Simulation summary

Task: estimate the r2SCAN+D3(BJ)-ATM result for In2Al2AsSb3 in Pmm2.
Answer: hole effective mass mh* harmonically averaged over directions 0.134 m₀

Task: estimate the r2SCAN+SOC result for Na4SrAs2 in R-3m.
Answer: hole effective mass mh* harmonically averaged over directions 0.335 m₀

Task: estimate the PBEsol result for Al1 As1 Ga2 P2 in P3m1, no. 156.
Answer: hole effective mass mh* harmonically averaged over directions 0.227 m₀, G_VRH 47.34 GPa, VRH Young's modulus 118.6 GPa, elastic stiffness c11 151.3 GPa and elastic stiffness c12 48.23 GPa

Q: What does HLE17 give for Br1 La1 O4 Sb2 in P4/mmm, no. 123?
A: The hole effective mass mh* harmonically averaged over directions is 0.973 m₀.

Q: What does PBEsol give for Au1 In1 S1 Te1 in Cc, no. 9 (remark: doubtful)?
A: The hole effective mass mh* harmonically averaged over directions is 0.608 m₀.

Task: estimate the HSE06 result for As1 Cd1 Sc1 Se1 in R3m, no. 160 (remark: doubtful).
Answer: hole effective mass mh* harmonically averaged over directions 1.643 m₀

Task: estimate the PBEsol result for Lu1 Na1 S1 Se1 in R-3m, no. 166.
Answer: hole effective mass mh* harmonically averaged over directions 1.211 m₀, G_VRH 11.17 GPa, VRH Young's modulus 31.22 GPa, elastic stiffness c11 67.98 GPa and elastic stiffness c12 54.49 GPa

Task: estimate the r2SCAN result for RbVBr6 in C2/m (remark: doubtful).
Answer: hole effective mass mh* harmonically averaged over directions 0.816 m₀

Task: estimate the WC result for Al2 In1 N1 P2 in I-4m2, no. 119 (remark: doubtful: the gap is so narrow that the bands may be inverted).
Answer: hole effective mass mh* harmonically averaged over directions 0.164 m₀

Task: estimate the r2SCAN result for Au1 H2 Li1 in R-3m, no. 166.
Answer: hole effective mass mh* harmonically averaged over directions 0.133 m₀

Task: estimate the PBEsol result for Cd2 Ge1 P4 Sn1 in I-4, no. 82.
Answer: hole effective mass mh* harmonically averaged over directions 0.130 m₀, G_VRH 33.20 GPa, VRH Young's modulus 85.85 GPa, elastic stiffness c11 99.55 GPa and elastic stiffness c12 53.59 GPa

Q: What does TASK give for Ga2AlP2Sb in Cm?
A: The hole effective mass mh* harmonically averaged over directions is 0.296 m₀.